HISS gives the Nb-W compound NbW4 (I4/m) a calculated band gap of 0.00 eV. TASK gives MgCd2SSe2 (Cm) a calculated band gap of 2.91 eV. vdW-DF-C09 gives the gallium niobium oxide GaNbO4 (C2/m) (+4.5% (001) biaxial strain) a calculated band gap of 3.31 eV. DSH predicts that high tridymite (SiO2) (shear strain of +2.4% between the [1-100] and [0001] directions) has a calculated band gap of 10.55 eV. In the lab, unstrained SiO2 (phase not stated) shows a band gap of 9.0 eV (300 K). rev-vdW-DF2 gives the platinum nickel silicide Pt2NiSi3 (R3m) (-3% (11-20) biaxial strain) a calculated band gap of 0.00 eV. rVV10 predicts that C22H12N2O2S (P-1) (at 1.5 GPa) has a calculated band gap of 0.75 eV. HSE06+D3(BJ) gives the hafnium titanium telluride HfTi2Te6 (P-31m) (P-31m site ordering, fraction of unlike pairs = 33%) a calculated band gap of 0.00 eV. SCAN0 predicts that C18H4Cl4N4S4 (P-1) has a calculated band gap of 2.78 eV.